compound & case & theory & remark & result \\
\hline
Cu diffusion along the coincidence-site-lattice interface between Rh(111) and O-terminated α-quartz SiO2(0001) & 13:4 surface unit cells, twist angle 13.9°, in-plane strain in SiO2 of -1.5% and -1.5% & r2SCAN & this method missed its lab check; an idealized interface & relative stability of substitutional Cu (energy above the lowest-energy Cu state there) 0.00 eV; energy of the Cu_Rh–v_Rh pair above the most favourable Cu configuration there 0.36 eV; excess energy of interstitial or interstitialcy Cu over the most favorable Cu state there 0.16 eV \\
Cu diffusion along the coincidence-site-lattice interface between Ru(0001) and Ti-terminated TiN(111) & 16:13 surface unit cells, twist angle 13.9°, in-plane strain in TiN of 0.3% and 0.3% & RPBE & the same calculation in r2SCAN missed its lab check; an idealized interface & relative stability of substitutional Cu (energy above the lowest-energy Cu state there) 0.00 eV; energy of the Cu_Ru–v_Ru pair above the most favourable Cu configuration there 1.45 eV \\